DFT results

Q: What does r2SCAN with HSE06 band edges give for F on O's site in Sr6Pd5O15 in C2 (site 4c at 0.14 0.85 0.85)?
A: The N_unpaired (q = +1) is 0.00, the N_unpaired (q = 0) is 1 and the N_unpaired (q = -1) is 0.00.

Q: What does r2SCAN with HSE06 band edges give for an Al-on-Ge substitution (AlGe) in alpha-PbO2-type GeO2 (remark: further charges may be stable)?
A: The N_unpaired (q = 0) is 1 and the N_unpaired (q = -1) is 0.00.

Q: What does r2SCAN with HSE06 band edges give for a Sb-on-Pb substitution (SbPb) in Rb2Li14Pb3O14 in Immm (site 2c at 0.5 0.5 0) (remark: further charges may be stable)?
A: The N_unpaired (q = +1) is 0.00 and the N_unpaired (q = 0) is 1.

Q: What does r2SCAN with HSE06 band edges give for Co on Sc's site in Sm2CoScO6 in P21/c?
A: The N_unpaired (q = -1) is 3 and the N_unpaired (q = -2) is 2.

Q: What does r2SCAN with HSE06 band edges give for F vacancy in CsSbF6 in R-3?
A: The N_unpaired (q = +1) is 0.00, the N_unpaired (q = 0) is 1 and the N_unpaired (q = -1) is 0.00.

Q: What does r2SCAN with HSE06 band edges give for a Zr-on-Lu substitution (ZrLu) in β-Lu2Si2O7?
A: The N_unpaired (q = +1) is 0.00 and the N_unpaired (q = 0) is 1.

Task: estimate the r2SCAN with HSE06 band edges result for antisite Zn on the Ga sublattice (ZnGa) in ZnGa2O4 in Imma (site 4e at 0 0.25 0.63) (remark: further charges may be stable).
Answer: N_unpaired (q = 0) 1 and N_unpaired (q = -1) 0.00

Task: estimate the r2SCAN with HSE06 band edges result for a Mn-on-Ga substitution (MnGa) in alpha-GaN.
Answer: N_unpaired (q = +2) 2, N_unpaired (q = +1) 3, N_unpaired (q = 0) 4 and N_unpaired (q = -1) 5

Q: What does r2SCAN with HSE06 band edges give for a Sb-on-Sn substitution (SbSn) in La2SnS5 in Pbam?
A: The N_unpaired (q = +1) is 0.00, the N_unpaired (q = 0) is 1 and the N_unpaired (q = -1) is 0.00.

Task: estimate the r2SCAN with HSE06 band edges result for F on O's site in ScTiSbO6 in P-31c.
Answer: N_unpaired (q = +1) 0.00, N_unpaired (q = 0) 1 and N_unpaired (q = -1) 0.00

Q: What does r2SCAN with HSE06 band edges give for a vacant Al site (VAl) in 2H-AlN?
A: The N_unpaired (q = -2) is 1 and the N_unpaired (q = -3) is 0.00.

Q: What does r2SCAN with HSE06 band edges give for an Y-on-Ba substitution (YBa) in Ba4La3F17 in P1 (site 1a at 0.43 0.84 0.7)?
A: The N_unpaired (q = +1) is 0.00 and the N_unpaired (q = 0) is 1.